{"formula": "tetragonal Mo2N", "sg": "I41/amd", "case": "Mo vacancy hopping, matrix self-diffusion", "xc": "r²SCAN", "remark": "not checked against measurements; the host's order may not be its lowest; the perfect host can distort, which makes this less sure; a lower path may be missing; activation energies built on it missed their lab check", "migration barrier (along [100]) [eV]": 2.52, "upper bound on the migration barrier (in all three dimensions) [eV]": 2.55}
{"formula": "diffusion of the Si self-interstitial along the coincidence interface of Si-terminated CoSi2(111) with β-Si3N4(0001)", "case": "matched at 4:1 surface cells, rotated by 0°, Si3N4 strained by -1.2% and -1.2%", "xc": "RPBE", "remark": "the same calculation in r2SCAN missed its lab check; an idealized interface; the defect's lowest form includes an antisite, and might come apart", "migration barrier (along [-101]) [eV]": 2.05, "migration barrier (along [1-21]) [eV]": 2.05, "migration barrier in the easiest direction minus the bulk's [eV]": -0.56, "migration barrier in the easiest direction minus the bulk's, plus the segregation energy [eV]": -1.14}
{"formula": "diffusion of the W vacancy in bulk tetragonal WSi2", "xc": "r²SCAN", "remark": "this method missed its lab check", "migration barrier [eV]": 6.40}
{"formula": "the Al vacancy on Al-terminated D023 Al3Zr(001)", "case": "ideal cut, lowest-energy termination", "xc": "RPBE", "remark": "the same calculation in r2SCAN missed its lab check on pure metals' adatoms; this ideal face wouldn't be stable in equilibrium", "migration barrier [eV]": 0.37, "activation energy of diffusion, formation plus migration (stoichiometric crystal at 300 °C) [eV]": 0.70}
{"formula": "diffusion of the Al vacancy along the Σ5 (310)[001] symmetric tilt grain boundary in L12 Al3Sc", "xc": "r²SCAN", "remark": "not checked against measurements", "migration barrier (along [001]) [eV]": 0.89, "migration barrier (along [1-30]) [eV]": 1.61, "migration barrier in the easiest direction minus the bulk's [eV]": -0.16, "migration barrier in the easiest direction minus the bulk's, plus the segregation energy [eV]": -1.27}
{"formula": "trigonal Nb2N", "sg": "P-31m", "case": "Si diffusion by exchange with a vacancy, substitutional on the Nb site, paired with V_Nb", "xc": "PBEsol on r2SCAN geometries", "remark": "not checked against measurements; activation energies built on it missed their lab check", "migration barrier (in all three dimensions) [eV]": 3.13, "top of the highest hop in which the guest moves (above the lowest guest-vacancy pair) [eV]": 2.99}
{"formula": "orthorhombic ScSi", "sg": "Cmcm", "case": "V_Sc-V_Si divacancy", "xc": "RPBE", "remark": "the same calculation in r2SCAN missed its lab check on diffusion in compounds; a lower path may exist", "migration barrier (along a) [eV]": 1.84, "activation energy of diffusion, formation plus migration (along a, stoichiometric crystal at 300 °C) [eV]": 4.95, "migration barrier (along b) [eV]": 1.95, "activation energy of diffusion, formation plus migration (along b, stoichiometric crystal at 300 °C) [eV]": 5.06}
{"formula": "Ta2N", "sg": "P-31m", "case": "Si migration by the vacancy mechanism, on Ta's site, paired with a vacancy of Ta", "xc": "PBEsol on r2SCAN geometries", "remark": "not checked against measurements; activation energies built on it missed their lab check", "migration barrier (in all three dimensions) [eV]": 3.53, "top of the highest hop in which the guest moves (above the lowest guest-vacancy pair) [eV]": 3.53}
{"formula": "cubic TiC", "sg": "Fm-3m", "case": "Zn diffusion by exchange with a vacancy, substitutional on the C site, paired with V_C", "xc": "optB86b-vdW on r2SCAN geometries", "remark": "not checked against measurements; activation energies built on it missed their lab check", "migration barrier (in all three dimensions) [eV]": 2.86, "top of the highest hop in which the guest moves (above the lowest guest-vacancy pair) [eV]": 1.71}
{"formula": "diffusion of the interstitial H along the coincidence interface of Al3Sc(111) with Ti-terminated TiN(111)", "case": "domain-matched at 1:4 surface unit cells, 0° twist, TiN carrying strains of -3.4% and -3.4%", "xc": "GGA-PBEsol", "remark": "the same calculation in r2SCAN missed its lab check; an idealized interface", "migration barrier (along [10-1]) [eV]": 1.14, "migration barrier (along [-12-1]) [eV]": 1.14, "migration barrier in the easiest direction minus the bulk's [eV]": 0.94, "migration barrier in the easiest direction minus the bulk's, plus the segregation energy [eV]": -0.37}
{"formula": "orthorhombic NiSi", "sg": "Pnma", "case": "Mn interstitial migration, cell setting with b < a < c", "xc": "PBEsol on r2SCAN geometries", "remark": "not checked against measurements", "migration barrier (along [010]) [eV]": 2.57, "migration barrier (within the (100) plane) [eV]": 3.16, "upper bound on the migration barrier (in all three dimensions) [eV]": 3.16, "solution energy at the highest saddle (against bulk Mn) [eV]": 3.72, "energy of the true interstitial above the lowest form, where it takes a host atom's site [eV]": 1.24, "migration barrier as a true interstitial, never resting on a host atom's site [eV]": 1.91}
{"formula": "diffusion of the Al vacancy along the metastable form of the coincidence interface of IrAl(110) with O-terminated α-quartz SiO2(0001)", "case": "domain-matched at 10:6 surface unit cells, 0° twist, SiO2 carrying strains of 1.4% and -0.6%", "xc": "RPBE", "remark": "the same calculation in r2SCAN missed its lab check; an idealized interface; the clean interface may be only metastable", "migration barrier (along [001]) [eV]": 2.95, "migration barrier (along [1-10]) [eV]": 2.77, "migration barrier in the easiest direction minus the bulk's [eV]": 0.55, "migration barrier in the easiest direction minus the bulk's, plus the segregation energy [eV]": 1.32}
{"formula": "Si adatom on the Si-terminated (021) surface of C49 TiSi2", "case": "ideal, unreconstructed surface", "xc": "r²SCAN", "remark": "this method missed its lab check on pure metals' adatoms; another, rearranged cut of this plane is lower; this ideal face wouldn't be stable in equilibrium", "migration barrier (along [100]) [eV]": 0.41, "migration barrier counted from the lowest metastable state on its path (along [100]) [eV]": 0.05}
{"formula": "W", "case": "vacancy-assisted diffusion of substitutional Al on W sites, path: the lowest for long-range travel", "xc": "RPBE", "migration barrier [eV]": 1.88}
{"formula": "monoclinic ZrO2", "case": "Zn interstitial migration, path: the lowest for long-range travel within one plane, charge +2", "xc": "GGA-PBEsol", "remark": "not checked against measurements", "migration barrier [eV]": 2.07}
{"formula": "Ta", "sg": "Im-3m", "case": "Al migration by the vacancy mechanism, path: the lowest for long-range travel, on Ta's site, paired with a vacancy of Ta", "xc": "r²SCAN", "migration barrier [eV]": 0.90}